Formula & Symmetry & System & Method & Calculated E$_{gap}$ [eV] \\
\hline
ZrHfGa4 & P6/mmm & - & r2SCAN-L & 0.0 \\
Hf-Nb-Pt compound Hf$_{3}$Nb$_{3}$Pt$_{2}$ & Pmm2, no. 25 & ε_[010] = -3%, uniaxial & HSE06 & 0.0 \\
Pb$_{4}$HgS$_{5}$ (lead mercury sulfide) & I4, no. 79 & - & rMGGAC & 1.0 \\
C$_{2}$N$_{2}$S$_{2}$Se & Pnma, no. 62 & at 0.5 GPa & N12 & 2.1 \\